* Ru(0001) surface with a 1/4 ML p(2×2) oxygen adlayer in hcp hollow sites, C atom (bonded to H and 2 C, and to Ru of the surface; C-C 1.45 to 1.53 Å, C-surface Ru 2.18 Å; one of 2 alike) of intact adsorbed CpH, surface coverage 0.99 nm⁻²: r²SCAN+rVV10 (remark: a bond of the surface opens) bond length C-H 1.09 Å, height above the adsorbate-free surface's top heavy atom 1.0 Å
* bare Ge(100), with buckled dimers (p(2×2)), C atom (bonded to H and 2 C; one of 2 alike) of intact adsorbed MgCp2, coverage 0.78 per nm²: r²SCAN+rVV10 (remark: partly dissociated, with a bond stretched by over 18%) bond length C-H 1.08 Å, shortest bond length C-C 1.37 Å, longest bond length C-C 1.46 Å, height above the adsorbate-free surface's top heavy atom 2.2 Å